Simulation summary

When the reaction Si-N + H2O → Si-OH + H-N of one molecule with one Si-N bond in amorphous Si2N2O (at one 1.79 Å bond picked for a low transition state, with the attacked Si bonded to 4 N, and the leaving N to 3 Si at angles of 93° and 156° to the bond, at the transition state) is calculated with r2SCAN+rVV10 (remark: a learned potential made the glass), the net Bader charge of the silicon atom under attack is 3.11 e, the net Bader charge on the departing N is -2.20 e, the atoms-in-molecules (AIM) net charge of the molecule's oxygen is -1.42 e and the q_Bader(transferred H) is 0.62 e. We ran r2SCAN+rVV10 on the reaction Si-O + NH3 → Si-NH2 + H-O of one molecule with one Si-O bond in a-SiO₂ (normal density, bond-switching model) (molecule alongside, prior to cleavage of one 1.63 Å bond chosen for its low-lying saddle point, between the attacked Si (bonded to 4 O) and the leaving O (bonded to 2 Si, angle at O 131°)) (remark: the glass is a bond-switching model) and found that its net Bader charge of the silicon atom under attack is 3.26 e, its net Bader charge on the departing O is -1.63 e, its atoms-in-molecules (AIM) net charge of the molecule's nitrogen is -1.29 e and its q_Bader(transferred H) is 0.45 e. When the reaction Si-O + H2 → Si-H + H-O of one molecule with one Si-O bond in amorphous fluorinated silicon oxide (SiOF) with 7 at.% fluorine (simulation cell Si₃₆F₈O₆₈) (pre-reaction complex at a representative 1.62 Å Si–O bond, attacked Si coordinated by 4 O, leaving O by 2 Si at 150° to that bond) is calculated with r2SCAN+rVV10 (remark: the glass is a bond-switching model), the net Bader charge of the silicon atom under attack is 3.28 e, the net Bader charge on the departing O is -1.64 e, the Bader charge of the molecule-derived attacking H is 0.03 e and the q_Bader(transferred H) is -0.03 e. We ran r2SCAN+rVV10 on the reaction Si-C + NH3 → Si-NH2 + H-C of one molecule with one Si-C bond in amorphous Si₃₆N₂₂C₂₈H₅₄ (SiCN:H, [H] = 39 at.%) (at one 1.89 Å bond picked for a low product, with the attacked Si bonded to 1 H, 1 N and 2 C, and the leaving C to 1 H and 3 Si at angles of 90°, 110° and 146° to the bond, in the product) (remark: the glass is a bond-switching model) and found that its net Bader charge of the silicon atom under attack is 2.93 e, its net Bader charge on the departing C is -1.38 e, its atoms-in-molecules (AIM) net charge of the molecule's nitrogen is -1.61 e and its q_Bader(transferred H) is 0.01 e. We ran r2SCAN+rVV10 on the reaction Si-C + H2O → Si-OH + H-C of one molecule with one Si-C bond in amorphous Si₄₆N₃₂C₂₆H₂₈ (SiCN:H, [H] = 21 at.%) (at one 1.92 Å bond picked for a low transition state, with the attacked Si bonded to 2 N and 2 C, and the leaving C to 1 H and 3 Si at angles of 84°, 111° and 113° to the bond, before the molecule comes) (remark: the glass is a bond-switching model) and found that its net Bader charge of the silicon atom under attack is 2.89 e and its net Bader charge on the departing C is -2.12 e. We ran r2SCAN+rVV10 on the reaction Si-OH + HCl → Si-Cl + H2O of one molecule with one Si-OH bond in Si₃₆O₇₅H₆ model of amorphous SiO₂ with a 1:6 OH-to-Si ratio (at one 1.62 Å bond picked as typical, with the attacked Si bonded to 4 O, and the leaving O to 1 H and 1 Si at an angle of 114° to the bond, with the molecule beside it, before it reacts) (remark: the glass is a bond-switching model) and found that its net Bader charge of the silicon atom under attack is 3.25 e, its net Bader charge on the departing O is -1.46 e, its atoms-in-molecules (AIM) net charge of the molecule's chlorine is -0.42 e and its q_Bader(transferred H) is 0.42 e. We ran r2SCAN+rVV10 on the reaction Si-C + H2 → Si-H + H-C of one molecule with one Si-C bond in organosilicate glass (SiCOH) with 25% of the bridging O atoms replaced by CH₂ (Si₃₂C₁₆O₄₈H₃₂ supercell) (before reaction, with the molecule sitting by one 1.87 Å bond taken as typical, where the attacked silicon bonds to 1 O and 3 C and the departing carbon to 2 H and 2 Si, making angles of 109°, 110° and 116° with the bond) (remark: the glass is a bond-switching model) and found that its net Bader charge of the silicon atom under attack is 2.92 e, its net Bader charge on the departing C is -1.44 e, its Bader charge of the molecule-derived attacking H is 0.00 e and its q_Bader(transferred H) is 0.00 e. When the reaction Si-O + HF → Si-F + H-O of one molecule with one Si-O bond in amorphous organosilicate dielectric (SiCOH) averaging 0.33 methyl groups per silicon atom (simulated as Si₃₀C₁₀O₅₅H₃₀) (pre-reaction complex at a representative 1.62 Å Si–O bond, attacked Si coordinated by 4 O, leaving O by 2 Si at 132° to that bond) is calculated with r2SCAN+rVV10 (remark: the glass is a bond-switching model), the net Bader charge of the silicon atom under attack is 3.27 e, the net Bader charge on the departing O is -1.62 e, the atoms-in-molecules (AIM) net charge of the molecule's fluorine is -0.79 e and the q_Bader(transferred H) is 0.76 e. We ran r2SCAN+rVV10 on the reaction Si-CH3 + HF → Si-F + CH4 of one molecule with one Si-CH3 bond in methylated silica glass (SiCOH) with three Si atoms for every two methyl groups (simulation cell Si₂₇C₁₈O₄₅H₅₄) (transition state of attack on Si bonded to 3 O and 1 C, at one 1.83 Å bond chosen for a low-energy TS, the leaving C linked to 3 H and 1 Si with angles of 109°, 110° and 113° to that bond) (remark: the glass is a bond-switching model) and found that its net Bader charge of the silicon atom under attack is 3.20 e, its net Bader charge on the departing C is -0.73 e, its atoms-in-molecules (AIM) net charge of the molecule's fluorine is -0.80 e and its q_Bader(transferred H) is 0.45 e. When the reaction Si-C + NH3 → Si-NH2 + H-C of one molecule with one Si-C bond in non-crystalline SiC hydrogenated to 42 at.% H (cell formula Si₄₀C₄₄H₆₀) (at one 1.91 Å bond picked for a low transition state and for a low product, with the attacked Si bonded to 1 H and 3 C, and the leaving C to 1 H and 3 Si at angles of 101°, 103° and 131° to the bond, in the product) is calculated with r2SCAN+rVV10 (remark: the glass is a bond-switching model), the net Bader charge of the silicon atom under attack is 2.83 e, the net Bader charge on the departing C is -1.42 e, the atoms-in-molecules (AIM) net charge of the molecule's nitrogen is -1.62 e and the q_Bader(transferred H) is 0.00 e. We ran r2SCAN+rVV10 on the reaction Si-O + HF → Si-F + H-O of one molecule with one Si-O bond in amorphous carbon-doped silicon oxide (SiCOH) with a methyl/Si molar ratio of unity (represented by Si₂₂C₂₂O₃₃H₆₆) (in the activated complex formed at one typical bond 1.62 Å long, with 3 O and 1 C around the attacked silicon and 2 Si around the outgoing oxygen at 150° to the bond) (remark: the glass is a bond-switching model) and found that its net Bader charge of the silicon atom under attack is 3.15 e, its net Bader charge on the departing O is -1.56 e, its atoms-in-molecules (AIM) net charge of the molecule's fluorine is -0.83 e and its q_Bader(transferred H) is 0.69 e. We ran r2SCAN+rVV10 on the reaction Si-Si + H2O → Si-OH + H-Si of one molecule with one Si-Si bond in amorphous Si₄₄O₆₆ (SiOₓ, x = 1.5) (at one 2.42 Å bond picked for a low transition state and for a low product, with the attacked Si bonded to 2 O and 2 Si, and the leaving Si to 2 O and 2 Si at angles of 102°, 111° and 117° to the bond, at the transition state) (remark: the glass is a bond-switching model) and found that its net Bader charge of the silicon atom under attack is 2.17 e, its net Bader charge on the departing Si is 1.62 e, its atoms-in-molecules (AIM) net charge of the molecule's oxygen is -1.33 e and its q_Bader(transferred H) is 0.32 e. When the reaction Si-N + NH3 → Si-NH2 + H-N of one molecule with one Si-N bond in a-SiN:H with 20 at.% H (Si₄₄N₆₂H₂₆ model) (at the TS geometry, for one 1.71 Å bond chosen as representative, with 4 N around the Si under attack and 3 Si around the leaving N, at 111° and 131° to the bond) is calculated with r2SCAN+rVV10 (remark: the glass is a bond-switching model; the attacked bond doesn't fully break), the net Bader charge of the silicon atom under attack is 3.07 e, the net Bader charge on the departing N is -2.16 e, the atoms-in-molecules (AIM) net charge of the molecule's nitrogen is -1.58 e and the q_Bader(transferred H) is 0.47 e. When the reaction Si-C + H2O → Si-OH + H-C of one molecule with one Si-C bond in amorphous SiOCN with 11 at.% H (Si₄₀O₄₀N₁₈C₁₀H₁₄ model) (at one 1.88 Å bond picked as typical, with the attacked Si bonded to 2 O, 1 N and 1 C, and the leaving C to 4 Si at angles of 105°, 111° and 122° to the bond, in the product) is calculated with r2SCAN+rVV10 (remark: the glass is a bond-switching model; other bonds change too), the net Bader charge of the silicon atom under attack is 3.20 e, the net Bader charge on the departing C is -2.12 e, the atoms-in-molecules (AIM) net charge of the molecule's oxygen is -1.47 e and the q_Bader(transferred H) is 0.05 e. When the reaction Si-C + NH3 → Si-NH2 + H-C of one molecule with one Si-C bond in SiCO glass without hydrogen (carbon content 9 at.%, represented by Si₄₂C₁₀O₆₄) (at one 1.96 Å bond picked for a low product, with the attacked Si bonded to 3 O and 1 C, and the leaving C to 4 Si at angles of 105°, 106° and 127° to the bond, with the molecule beside it, before it reacts) is calculated with r2SCAN+rVV10 (remark: the glass is a bond-switching model; other bonds change too), the net Bader charge of the silicon atom under attack is 3.10 e, the net Bader charge on the departing C is -2.64 e, the atoms-in-molecules (AIM) net charge of the molecule's nitrogen is -1.31 e and the q_Bader(transferred H) is 0.46 e. When the reaction Si-O + HF → Si-F + H-O of one molecule with one Si-O bond in Al₂SiO₅ in the amorphous state (at one 1.58 Å bond picked for a low transition state, with the attacked Si bonded to 4 O, and the leaving O to 1 Si and 1 Al at an angle of 142° to the bond, at the transition state) is calculated with r2SCAN+rVV10 (remark: a learned potential made the glass; other bonds change too; the highest of 4 saddles; the H passes by way of another atom; the attacked bond doesn't fully break), the net Bader charge of the silicon atom under attack is 3.23 e, the net Bader charge on the departing O is -1.51 e, the atoms-in-molecules (AIM) net charge of the molecule's fluorine is -0.88 e and the q_Bader(transferred H) is 0.69 e. When the reaction Si-Si + H2O → Si-OH + H-Si of one molecule with one Si-Si bond in Si-rich hydrogenated amorphous silicon nitride (a-SiN:H, 13 at.% H, Si₅₂N₅₆H₁₆ supercell) (at one 2.26 Å bond picked for a low transition state, with the attacked Si bonded to 3 N and 1 Si, and the leaving Si to 3 N and 1 Si at angles of 96°, 109° and 122° to the bond, in the product) is calculated with r2SCAN+rVV10 (remark: the glass is a bond-switching model), the net Bader charge of the silicon atom under attack is 3.10 e, the net Bader charge on the departing Si is 3.03 e, the atoms-in-molecules (AIM) net charge of the molecule's oxygen is -1.44 e and the q_Bader(transferred H) is -0.72 e. When the reaction Si-N + H2 → Si-H + H-N of one molecule with one Si-N bond in Si₃N₄ in the amorphous state (before the molecule approaches the Si of one SiN4 unit, at a typical 1.74 Å bond whose leaving N is shared by 3 Si at 109° and 130° to it) is calculated with r2SCAN+rVV10 (remark: a learned potential made the glass), the net Bader charge of the silicon atom under attack is 3.10 e and the net Bader charge on the departing N is -2.32 e. When the reaction Si-O + NH3 → Si-NH2 + H-O of one molecule with one Si-O bond in Si₄O₅N₂ in the amorphous state (at one 1.65 Å bond picked for a low transition state, with the attacked Si bonded to 2 O and 2 N, and the leaving O to 2 Si at an angle of 91° to the bond, before the molecule comes) is calculated with r2SCAN+rVV10 (remark: a learned potential made the glass), the net Bader charge of the silicon atom under attack is 3.13 e and the net Bader charge on the departing O is -1.62 e.